{"formula": "YNiO3", "sg": "Pnma", "xc": "DFT-r2SCAN", "noncollinear stabilization energy relative to the most stable collinear configuration [meV per magnetic atom]": 0.0, "non-collinear energy gain ΔE at fixed cell and atomic positions [meV per magnetic atom]": 0.0, "energy lowering from the most stable planar or collinear to a non-coplanar spin structure [meV per magnetic atom]": 0.0, "E(trial's own order) − E(lowest order found, collinear or not) [meV per magnetic atom]": 0.0, "net magnetic moment per magnetic atom with unconstrained spin directions [Bohr magnetons]": 1.00, "net magnetization μ₀M with unconstrained spin directions [T]": 0.22}